Simulation summary

Within r2SCAN+rVV10, LiPdPtZn in I4/mmm, #139 is found to have a ΔHf of -0.60 eV per atom.

Within PBE, MgAl₂Ge₂ in P-3m1, #164 is found to have a magnetic moment of 0.00 Bohr magnetons per atom.

LiTcIr₂ in P-6m2, #187 was studied in r2SCAN, where its ΔHf equals -0.19 eV per atom.

La₂CoVO₆ in P-1, #2 was studied in r2SCAN+U, where its ΔHf equals -2.99 eV per atom.